{"compound": "Si substituting for Ru at the metastable form of the coincidence interface of RuAl(110) with O-terminated α-quartz SiO2(0001)", "system": "substituting for Ru 0.6 Å from the interface plane, one solute atom per 1.26 nm², matched at 10:6 surface cells, rotated by 0°, SiO2 strained by 1.1% and -1%", "method": "r²SCAN", "remark": "not checked against measurements; an idealized interface, with no sites tried inside the SiO2; the partner has distorted; the clean interface may be only metastable; may not be fully relaxed; the host has moments that may be an artifact; the interface was relaxed in a higher electronic state", "impurity segregation energy with respect to a substitutional lattice site in bulk RuAl (negative if bound) [eV]": -2.07}
{"compound": "gas-phase reaction Mo(PhEt)2 → Mo(PhEt) + PhEt", "system": "PhEt: ethylbenzene", "method": "a collision-limit estimate on ωB97M-V//PBE0-D3(BJ)", "remark": "not checked against measurements; unsure, as CCSD(T) disagrees", "log10 k∞ (s⁻¹), upper bound, 200 °C": -16.8, "log10 k∞ (s⁻¹), upper bound, 300 °C": -10.2, "log10 k∞ (s⁻¹), upper bound, 400 °C": -5.6}
{"compound": "freestanding ZrO2 membrane with (-101) faces and 8 cation layers, derived from the monoclinic P21/c polymorph", "system": "with 1 HCl taken up on each face per 35 Å² cell", "method": "r2SCAN+rVV10", "remark": "not checked against measurements", "mean Cl–cation distance for Cl atoms bonded to 1 cation at the surface [Å]": 2.41, "average atoms-in-molecules (AIM) charge per surface Cl atom bonded to 1 cation [e]": -0.67, "mean bond length of surface oxygen with 3 cation neighbours [Å]": 2.11, "mean QTAIM charge of surface O with 3 nearest-neighbour cations [e]": -1.31, "average M–OH bond length for surface OH coordinated to 2 cations [Å]": 2.20, "average Bader charge on surface OH groups coordinated to 2 metal atoms [e]": -0.68}
{"compound": "ferroelectric lithium metatantalate", "system": "Si replacing O (Si_O)", "method": "r2SCAN with HSE06 band edges", "remark": "the host's gap is unsure", "(4+/2+) level relative to the valence band maximum [eV]": 4.29, "(4+/2+) level's depth below the conduction band minimum [eV]": 1.15, "(2+/0) level relative to the valence band maximum [eV]": 4.62, "(2+/0) level's depth below the conduction band minimum [eV]": 0.82, "(0/2-) level relative to the valence band maximum [eV]": 4.71, "(0/2-) level's depth below the conduction band minimum [eV]": 0.73}
{"compound": "beta-Ga2O3", "space_group": "C2/m", "system": "Er on Ga's site, octahedral Ga site, neutral, 1e20 defects/cm³", "method": "r2SCAN + T-matrix and Boltzmann transport", "remark": "this method missed its lab check; the longest shear waves are probably too slow", "average rate of phonon scattering by defects at 1 THz from bond-stiffness changes alone [ns⁻¹]": 0.23}
{"compound": "theta-aluminium oxide", "space_group": "C2/m", "system": "vacancy-H pair (V_O–H_i), charge -1, at a 3-fold site of O, Cs symmetry, local vibrational mode: the 3rd highest of 3, a bend or wag of H across its bonds to Al and Al", "method": "RPBE at r2SCAN's lattice", "harmonic wavenumber [cm⁻¹]": 1141}
{"compound": "the Al-terminated θ-CuAl2(110) / 4 atomic planes of rock-salt TiN(001) / Al-terminated θ-CuAl2(110) junction", "system": "listed from the bottom up, matched at 5:12:5 surface cells, strained by up to 2.8%, each crystal's close-packed rows turned from the last one's by 16° then 16°", "method": "r²SCAN", "remark": "an idealized interface; a lower structure may exist", "interface distance d_int between TiN and the bottom CuAl2 [Å]": 2.07, "closest Al-N approach between the lower CuAl2 and the TiN [Å]": 1.89, "closest Al-Ti approach between the lower CuAl2 and the TiN [Å]": 2.74, "closest Cu-N approach between the lower CuAl2 and the TiN [Å]": 1.95, "closest Cu-Ti approach between the lower CuAl2 and the TiN [Å]": 2.59}
{"compound": "wurtzite AlN with La on 8.33% of the cation sites", "system": "(0001) film at +3% biaxial strain, one quasi-random Al44La4N48 cell", "method": "r2SCAN+rVV10", "average effective coordination number of Al": 3.9, "mean bond length at Al sites [Å]": 1.929, "average effective coordination number of La": 4.3, "mean bond length at La sites [Å]": 2.355, "average effective coordination number of N": 3.7, "mean bond length at N sites [Å]": 1.935}
{"compound": "gas-phase reaction MoO2Cl2 + C6H5OH → MoO2(OC6H5)Cl + HCl", "system": "second reactant: a molecular model of a phenolic hydroxyl; surface modeled: an oxidised carbon mask, or a resist", "method": "PW6B95-D3(BJ)//ωB97X-D3(BJ)", "remark": "not checked against measurements", "enthalpy barrier at 298 K with respect to the free reactants on the singlet potential energy surface [kJ/mol]": 43.9}
{"compound": "bare Mo(110)", "system": "bis(cyclopentadienyl)dihydridomolybdenum adsorbed on a full inhibitor layer of aniline (bound by aniline → C6H6N* + ½ H2; 2.6 per nm²), less one molecule per cell,, 1.54 nm² cell, gas at 10 Pa", "method": "transition-state theory on optB88-vdW//r2SCAN+rVV10", "remark": "not checked against measurements; with estimated vibrations", "log10 θeq of the intact molecule at 250 °C, neglecting reactions": 0.0}
{"compound": "gas-phase dissociative ionization e⁻ + Si(OH)(OMe)3 → Si(OMe)3⁺ + OH + 2 e⁻", "method": "B2GP-PLYP-D3(BJ)//ωB97X-D3(BJ)", "remark": "not checked against measurements", "minimum energy thermochemically required for the reaction at 0 K [eV]": 11.82}
{"compound": "InGaZnO4 quenched into the amorphous state at 270 K ps⁻¹", "system": "Zn atom (with a share of the trapped electrons; neighbours O at 1.96, 2.10 and 2.49 Å; nearest metal Ga at 2.60 Å; 2.11 Å from the defect) at an O vacancy holding one H (charge -1; as H on metal; the missing O was bonded to 2 In and 2 Zn; nearest metals Zn at 1.8 Å, In at 2.1 Å, Zn at 2.1 Å, In at 2.4 Å and Ga at 3.3 Å)", "method": "r²SCAN", "remark": "not checked against measurements; a learned potential made the glass; it may ionize in a larger cell; metals trap two of the electrons, and in HSE06 such forms are almost never as stable as charge +1; without the cell's charged background, about 0.2 eV higher per unit of positive charge; with the core hole its sign may differ", "initial-state contribution to the Zn 1s binding energy shift from the average over Zn atoms in the defect-free film [eV]": 0.97, "Zn 1s binding energy shift in the initial-state approximation, relative to the same atom without the defect [eV]": 0.92}